Simulation summary

Ni3S4 (R-3m, no. 166) by PBEsol+DMFT => maximum PM-phase persistent d-shell moment 0.062 μ_B, max. d-shell μ_inst 1.103 μ_B, m*/m_band 1.198
MnAgIn2Te4 (I-42m, no. 121) by PBEsol+DMFT => maximum PM-phase persistent d-shell moment 3.935 μ_B, max. d-shell μ_inst 4.000 μ_B
TaCo5Al4 (P4/mmm) by PBEsol+DMFT => maximum PM-phase persistent d-shell moment 0.141 μ_B, max. d-shell μ_inst 1.391 μ_B, m*/m_band 1.318
YFe2C2 (I4/mmm, no. 139) by PBEsol+DMFT => maximum PM-phase persistent d-shell moment 0.114 μ_B, max. d-shell μ_inst 1.681 μ_B, m*/m_band 1.200
FePd2Ni5 (I4/mmm, no. 139), at p = 1.5 GPa by PBEsol+DMFT => maximum PM-phase persistent d-shell moment 2.621 μ_B, max. d-shell μ_inst 2.819 μ_B
Co3Pt (I4/mmm, no. 139) by PBEsol+DMFT => maximum PM-phase persistent d-shell moment 0.898 μ_B, max. d-shell μ_inst 1.673 μ_B, m*/m_band 2.350
r-TiAl2, biaxially strained by +1.5% in the (001) plane by PBEsol+DMFT => maximum PM-phase persistent d-shell moment 0.109 μ_B, max. d-shell μ_inst 1.650 μ_B, m*/m_band 1.152
Mn5Pb2Al (I4/mmm, no. 139) by PBEsol+DMFT => maximum PM-phase persistent d-shell moment 3.051 μ_B, max. d-shell μ_inst 3.334 μ_B
LaNi7O12 (Im-3, no. 204) by PBEsol+DMFT => maximum PM-phase persistent d-shell moment 1.116 μ_B, max. d-shell μ_inst 1.434 μ_B
Ir5Ni2 (I4/mmm, no. 139), at p = 2 GPa by PBEsol+DMFT => maximum PM-phase persistent d-shell moment 0.184 μ_B, max. d-shell μ_inst 1.051 μ_B, m*/m_band 1.292
NiAg4Al5 (P3m1, no. 156), biaxially strained by -3% in the (0001) plane by PBEsol+DMFT => maximum PM-phase persistent d-shell moment 0.056 μ_B, max. d-shell μ_inst 0.944 μ_B, m*/m_band 1.053
CsCdCoH6 (P312, no. 149) by PBEsol+DMFT => maximum PM-phase persistent d-shell moment 0.000 μ_B, max. d-shell μ_inst 1.187 μ_B
FeAg3F7 (Cmmm), +1.8% shear strain between [100] and [001] by PBEsol+DMFT => maximum PM-phase persistent d-shell moment 4.818 μ_B, max. d-shell μ_inst 4.835 μ_B
SrMnNiGe2 (F222), I-4m2 order by PBEsol+DMFT => maximum PM-phase persistent d-shell moment 2.903 μ_B, max. d-shell μ_inst 3.222 μ_B
Pt4Pd4Ga (I4/mmm), on the lattice of Pt4Ni4Ga by PBEsol+DMFT => maximum PM-phase persistent d-shell moment 0.050 μ_B, max. d-shell μ_inst 0.766 μ_B, m*/m_band 1.041
MnAl (Pm-3m) by PBEsol+DMFT => maximum PM-phase persistent d-shell moment 1.969 μ_B, max. d-shell μ_inst 2.573 μ_B, m*/m_band 4.317